With DFT-HSE06, we obtain for Lu3O3(BO3) (space group No. 12) a calculated minimum vertical gap between the valence and conduction bands of 6.10 eV.
With DFT-HSE06, we obtain for Ba2PbHfO6 (space group R-3) a calculated minimum vertical gap between the valence and conduction bands of 4.09 eV, a mass per unit volume of 8.39 g/cc and a ΔE vs. competing phases of -1 meV atom⁻¹.
Calculations on NaTiSb (space group No. 129) with DFT-r2SCAN yield an E_form of -0.53 eV atom⁻¹.
With AFQMC on cohesion (against r²SCAN), we obtain for SrGe(BO3)2 (space group No. 148) a ΔE_coh (AFQMC − DFT) of -0.04 eV atom⁻¹.